Simulation summary

As measured, SrCN2 (phase not stated) has a formation enthalpy of -72.5 kcal/mol (298 K). Calculations on β-SrCN₂ with r²SCAN+rVV10 yield a formation energy of -1.01 eV/atom.
Calculations on Ir₄Ru₂P₃ (space group I-4m2) with r²SCAN yield a formation energy of -0.45 eV/atom.
With r²SCAN, we obtain for Pt₂DyGe₂ (space group P4/nmm) a formation energy of -0.94 eV/atom.
Calculations on Ta₂AlLi₇O₁₀ (space group C2) with r²SCAN yield a formation energy of -2.72 eV/atom.
Calculations on TiHgBi₂O₆ (space group R3) with r²SCAN+rVV10 yield a formation energy of -1.75 eV/atom.
With GGA-PBE, we obtain for La₃Li₄Ge₄ (space group Immm) a formation energy of -0.68 eV/atom.
Calculations on ZrCdF₆ (space group R-3) with r²SCAN yield a formation energy of -3.45 eV/atom.
With r²SCAN, we obtain for Fe₂LuSiC (space group Cmcm) (NSP calculation) a formation energy of -0.39 eV/atom.
With r²SCAN+U, we obtain for NbFeMn₂O₆ (space group R3) a formation energy of -2.30 eV/atom.
With r²SCAN, we obtain for PaPt2Sn (space group Fm-3m) a formation energy of -0.80 eV/atom.
Calculations on InPbF₇ (space group P2₁) with r²SCAN+rVV10 yield a formation energy of -2.41 eV/atom.
Calculations on Ba2DyBiO6 (space group Fm-3m) with r²SCAN yield a formation energy of -2.68 eV/atom.
With r²SCAN, we obtain for Al₆TbCa (space group P-6m2) a formation energy of -0.34 eV/atom.
With HSE06+D3, we obtain for GaScN₂ (space group R3m) a formation energy of -1.12 eV/atom.
Calculations on AlCsS₂ (space group I-42d) with r²SCAN+rVV10 yield a formation energy of -1.48 eV/atom.
Calculations on SrSeCl (space group P2₁/c) with vdW-DF-cx yield a formation energy of -1.97 eV/atom.
Calculations on AlGa₆ScO₁₂ (space group R3) with r²SCAN yield a formation energy of -2.41 eV/atom.
In experiments on GaTe (C2/m), the formation enthalpy is -78.8 kJ/mol, or -0.40835 eV/atom (298 K, calorimetry). With r²SCAN, we obtain for GaTe (space group P63/mmc) a formation energy of -0.44 eV/atom.
With r²SCAN, we obtain for ScNiSi3 (space group Cmmm) a formation energy of -0.64 eV/atom.
With r²SCAN, we obtain for Ga₈IrHf₂ (space group P4/mmm) a formation energy of -0.41 eV/atom.
Calculations on RhBe (space group Pm-3m) with GGA-PBE yield a formation energy of -0.60 eV/atom.
Calculations on La₂AsO₂ (space group P-1) with r²SCAN yield a formation energy of -2.97 eV/atom.
With r²SCAN, we obtain for chalcopyrite AgInS2 (space group I-42d) a formation energy of -0.58 eV/atom.
With r²SCAN+rVV10, we obtain for Sc₂SiI₂ (space group R-3m) a formation energy of -1.16 eV/atom.
With r²SCAN, we obtain for HfNiCuSi2 (space group P4/nmm) a formation energy of -0.60 eV/atom.
With r²SCAN+rVV10, we obtain for VAgK₂Se₄ (space group Fddd) a formation energy of -0.99 eV/atom.
With r²SCAN+rVV10, we obtain for Ir₄Ca₃Ge₄ (space group I-43m) a formation energy of -0.73 eV/atom.
With rev-vdW-DF2, we obtain for SrSI (space group P21/c) a formation energy of -1.64 eV/atom.
With r²SCAN, we obtain for TiMgNd₂O₆ (space group R-3) a formation energy of -3.50 eV/atom.
With r²SCAN, we obtain for In₂Pd (space group Fm-3m) a formation energy of -0.48 eV/atom.
Calculations on GaAcRaO₄ (space group I4mm) with r²SCAN yield a formation energy of -2.82 eV/atom.
Calculations on HfTh₂Te₃S₃ (space group P-62m) with r²SCAN+rVV10 yield a formation energy of -1.60 eV/atom.